BaMg<sub>4</sub>Sn<sub>2</sub>(2 1 1) surface (space group P4<sub>2</sub>/mnm), outermost layer Mg, subsurface MgSn by r2SCAN → scalar surface stress ½ Tr f (positive if tensile) 0.5 N/m
ordered Sr<sub>2.5</sub>Ca<sub>0.5</sub>AlO<sub>4</sub>F (space group Fmm2), sulfur incorporated on the fluorine sublattice by r2SCAN with HSE06 band edges → full width at half maximum of the emission band at room temperature for electron capture at charge 0 0.69 eV
FeTi2(PO4)3 (space group R-3c) by r2SCAN → volume 12.2 Å3/atom
neodymium iodate (space group P2<sub>1</sub>/c), europium incorporated on the neodymium sublattice by r2SCAN with HSE06 band edges (remark: 4f levels left out) → ε(0/−1) − E<sub>v</sub> 3.21 eV, E<sub>c</sub> − ε(0/−1) 1.70 eV
diamond-cubic Ge (space group Fd-3m), N on Ge's site next to interstitial F by r2SCAN → pairing energy (N<sub>Ge</sub><sup>+1</sup> + F<sub>i</sub><sup>-1</sup> ⇌ (N<sub>Ge</sub>–F<sub>i</sub>)<sup>0</sup>, positive means attraction) 1.25 eV
Lu<sub>2</sub>Ru<sub>1.5</sub>Sn<sub>0.5</sub>O<sub>7</sub> (space group Fd-3m), disordered solid solution by HSE06 → theoretical bandgap 1.86 eV
GeSSe (Se fraction 0.5) (space group Pnma), disordered solid solution by r2SCAN+rVV10 → average Ge–S nearest-neighbor distance 2.43 Å, average Ge–Se nearest-neighbor distance 2.55 Å
Y<sub>5</sub>Si<sub>4</sub> (space group Pnma), dilute Ca impurity by r2SCAN (remark: it replaces Y) → enthalpy of dissolution per solute atom at saturation 0.02 eV, volume difference relative to the pure host 0.8 Å³ per solute atom
ordered Mg<sub>0.5</sub>Zn<sub>0.5</sub>Se (space group Pna2<sub>1</sub>), lithium incorporated on the magnesium sublattice by r2SCAN+rVV10 with HSE06 band edges (remark: further charges may be stable) → unpaired electron number in the q = 0 state 1, unpaired electron number in the q = -1 state 0.00
Zr<sub>2</sub>NiP<sub>2</sub>(0001) surface (space group P6<sub>3</sub>/mmc), outermost layer NiP, subsurface Zr by r2SCAN → work function 5.03 eV
Na<sub>2</sub>PdF<sub>6</sub> (space group P321) by r2SCAN → volume 14.0 Å3/atom
Mg<sub>2</sub>VN<sub>3</sub> (space group Cmc2<sub>1</sub>), nitrogen self-interstitial by r2SCAN with HSE06 band edges → ε(+1/0) − E<sub>v</sub> 0.80 eV, E<sub>c</sub> − ε(+1/0) 2.25 eV, ε(0/−1) − E<sub>v</sub> 2.43 eV, E<sub>c</sub> − ε(0/−1) 0.62 eV
Sr<sub>2</sub>V<sub>0.75</sub>Fe<sub>0.25</sub>O<sub>4</sub> (space group I4/mmm), disordered solid solution by r2SCAN+U (remark: One of its two starts of the spins gave no result, and may have been far lower, so its energies are only upper limits) → mixing energy -27.7 meV per atom, interaction parameter Ω -1.035 eV per shared site, density ρ 5.18 g/cm^3, relative volume of mixing ΔV<sub>mix</sub>/V<sub>Vegard</sub> 0.3 %
Cu<sub>2</sub>ScGaO<sub>4</sub> (space group P-3m1), fluorine incorporated on the oxygen sublattice, 2d (1/3, 2/3, z) with z = 0.09 by r2SCAN with HSE06 band edges → ε(+1/0) − E<sub>v</sub> 2.46 eV, E<sub>c</sub> − ε(+1/0) 0.06 eV
Rb<sub>3</sub>Tl<sub>2</sub>I<sub>5</sub> (space group C2/m), iodine vacancy defect, Wyck. 2c, x/a = 0, y/b = 0, z/c = 0.5 by r2SCAN+rVV10 with HSE06 band edges → PL FWHM (300 K, hole capture, initial charge 0) 0.42 eV
UAu<sub>2</sub>Al(0 1 0) surface (space group Pnma), outermost layer a half layer of UAl, subsurface Au by r2SCAN → scalar surface stress ½ Tr f (positive if tensile) 0.7 N/m
La<sub>3</sub>AgGeS<sub>7</sub>(10-10) surface (space group P6<sub>3</sub>), outermost layer a half layer of Ag, subsurface S, from the bulk band edges by HSE06 → EA 2.59 eV
MgHf5N6 (space group C2/m), (131) surface, ending in MgHf5N6 over MgHf5N6 by r2SCAN → scalar surface stress ½ Tr f (positive if tensile) 3.8 N/m
AuAlTe2 (space group Ibam), self-trapped electron by r2SCAN+rVV10 (remark: no self-trapped carrier was found) → polaron stabilization energy 0.00 eV
TiSn9O20 (space group C2/m), Al on Ti's site by r2SCAN with HSE06 band edges (remark: further charges may be stable) → 0–0 transition energy for electron capture starting from charge state 0 2.35 eV, lattice reorganization energy λ (e⁻ capture, initial q = 0) 1.05 eV, average phonon energy for electron capture in charge state 0 59 meV, lower bound on the Huang–Rhys factor S for electron capture in charge state 0 17.8, classical barrier for nonradiative electron capture in the 0 charge state 0.39 eV, emission peak energy for radiative electron capture in charge state 0 1.29 eV
Zr<sub>6</sub>Ru<sub>7</sub>Ga<sub>16</sub> (space group Fm-3m), neutral ruthenium vacancy defect, 4a position, fractional coordinates 0, 0, 0, ruthenium-rich environment by r2SCAN → defect formation energy 0.93 eV
strontium peroxide (space group C2/c), sulfur incorporated on the oxygen sublattice by r2SCAN with HSE06 band edges (remark: further charges may be stable) → unpaired electron number in the q = +1 state 1, unpaired electron number in the q = 0 state 0.00
pectolite (NaCa<sub>2</sub>Si<sub>3</sub>O<sub>8</sub>(OH)), silicon self-interstitial by HSE06 → ε(0/−1) − E<sub>v</sub> 4.92 eV, E<sub>c</sub> − ε(0/−1) 1.84 eV, ε(−1/−2) − E<sub>v</sub> 6.04 eV, E<sub>c</sub> − ε(−1/−2) 0.72 eV
CuInTeS(0 0 1) surface (space group I2<sub>1</sub>2<sub>1</sub>2<sub>1</sub>), outermost layer a half layer of Te, subsurface In, from the bulk band edges by r2SCAN+rVV10 → EA 4.20 eV